{"compound": "Ta4CN", "space_group": "P312", "system": "-0.8% (11-20) biaxial strain", "method": "DFT (PBEsol)", "calculated bandgap [eV]": 0.00}
{"compound": "InAgO", "space_group": "P4222", "method": "r2SCAN meta-GGA", "calculated bandgap [eV]": 0.00}
{"compound": "HfZrS3O", "space_group": "Amm2", "method": "r2SCAN meta-GGA", "calculated bandgap [eV]": 0.00}
{"compound": "GeSc2Se2Te2", "space_group": "R-3m", "method": "rVV10", "calculated bandgap [eV]": 0.00}